DFT results

1. low-density amorphous InGaZnO4 (4.75 g/cm³), In atom (with a share of the trapped electrons; neighbours O at 2.13 and 2.42 Å; nearest metal Zn at 3.34 Å; 2.55 Å from the defect) at interstitial H (charge -1; as a hydroxyl; nearest metals Zn at 2.4 Å, In at 2.6 Å, In at 2.6 Å, In at 2.9 Å and Zn at 3.2 Å): LAK ΔSCF on r²SCAN geometries (remark: not checked against measurements; a learned potential made the glass; it may ionize in a larger cell; metals trap two of the electrons, and in HSE06 such forms are almost never as stable as charge +1; without the cell's charged background, about 0.2 eV higher per unit of positive charge) In 3d core-level binding energy shift relative to the In average in the defect-free film -0.48 eV